DFT results

CaFe2O4-type SrY2O4(001) deposited on SiO2(001) (P41212), coincidence cell 2 by r2SCAN+rVV10 with HSE06 band edges => VBO (SrY2O4 − SiO2) 1.18 eV, CBO (SrY2O4 − SiO2) -1.07 eV
P63/mmc CuScO2(10-10) on Pmc21 AlInN2(010) [wurtzite (10-10)] by r2SCAN+rVV10 with HSE06 band edges => VBO (CuScO2 − AlInN2) 0.337 eV, CBO (CuScO2 − AlInN2) 1.47 eV
trigonal CaZn2As2(10-11) deposited on hexagonal ZnO(10-10) by r2SCAN+rVV10 with HSE06 band edges => VBO (CaZn2As2 − ZnO) 2.55 eV, CBO (CaZn2As2 − ZnO) 1.24 eV
monoclinic Cu2SiSe3(010) deposited on cubic ZnSe(110) by r2SCAN+rVV10 with HSE06 band edges => VBO (Cu2SiSe3 − ZnSe) 1.07 eV, CBO (Cu2SiSe3 − ZnSe) 0.141 eV
cubic GaN(110) deposited on cubic AlAs(110) by r2SCAN+rVV10 with HSE06 band edges => VBO (GaN − AlAs) -1.08 eV, CBO (GaN − AlAs) -0.0576 eV
orthorhombic OsAs2(010) deposited on cubic InP(110) by r2SCAN+rVV10 with HSE06 band edges => VBO (OsAs2 − InP) -0.130 eV, CBO (OsAs2 − InP) -0.258 eV
P-3m1 CaCd2P2(0001) on P-3m1 SrMg2N2(0001) by r2SCAN+rVV10 with HSE06 band edges => VBO (CaCd2P2 − SrMg2N2) 0.821 eV, CBO (CaCd2P2 − SrMg2N2) -0.506 eV
I4/mcm SrS2(001) on I-42d CuInSe2(110) by r2SCAN+rVV10 with HSE06 band edges => VBO (SrS2 − CuInSe2) 0.0261 eV, CBO (SrS2 − CuInSe2) 1.66 eV
orthorhombic BaB2Se6(001) deposited on cubic Si(111), coincidence cell 4 by r2SCAN+rVV10 with HSE06 band edges => VBO (BaB2Se6 − Si) -0.495 eV, CBO (BaB2Se6 − Si) 0.980 eV
rutile CoF2(110) deposited on orthorhombic SrZnO2(101) by r2SCAN+rVV10 with HSE06 band edges => VBO (CoF2 − SrZnO2) -0.946 eV, CBO (CoF2 − SrZnO2) 0.166 eV
orthorhombic InPO4(010) deposited on tetragonal GeO2(101) by r2SCAN+rVV10 with HSE06 band edges => VBO (InPO4 − GeO2) -1.71 eV, CBO (InPO4 − GeO2) -0.936 eV
tetragonal RbAlF4(100) deposited on 4H SiC(10-10), coincidence cell 2 by r2SCAN+rVV10 with HSE06 band edges => VBO (RbAlF4 − SiC) -5.80 eV, CBO (RbAlF4 − SiC) 0.718 eV